DFT results

magnesium chromium vanadium oxide MgCrVO₄ in Imma, No. 74
functional: HSE
computed band gap: 2.66 eV

lithium magnesium silicide Li₂MgSi in P4̄3m, No. 215
functional: r²SCAN
formation energy: -0.27 eV per atom

strontium neodymium ruthenium oxide Sr₂NdRuO₆ in Pc, No. 7
functional: r²SCAN
volume: 14.3 Å³ per atom

scandium molybdenum oxide ScMo₂O₆ in P4₂/mnm, No. 136, without spin polarization
functional: r²SCAN
states at Fermi level: 0.286 per eV per atom